Computed values

polar orthorhombic Hf0.5Zr0.5O2 (space group Pca2_1) with 3.12% of the cations replaced by Y and 1.56% of the anions replaced by H, stress-free, one Zr16Hf15YO63H SQS, homogeneous ferroelectric reversal, oxygen shifting across the cation planes via the Pbcm phase by HSE06 on r²SCAN+rVV10 geometries => calculated energy gap (at the transition state) 5.69 eV
SiMe3(OMe) adsorbed on bare monoclinic HfO2(-111), adsorbed as the whole molecule, 0.76 per square nanometre by RPA+rSE@PBEsol//r²SCAN+rVV10 (remark: not checked against measurements) => E_ad (negative values indicate attraction to the surface) -1.41 eV